With vdW-DF-C09, we obtain for Ni3PtO8 in P-3m1 a mixing energy relative to NiO$_{2}$ and PtO$_{2}$ in the P$\bar{3}$m1 structure of 20.19 meV per atom.